According to hybrid DFT (HSE06), ordered Al0.5Ga0.5Sb0.5As0.5 in Cmmm, #65 has a mixing enthalpy with respect to Cmmm Al2SbAs and Cmmm Ga2SbAs of 7.200 meV/atom.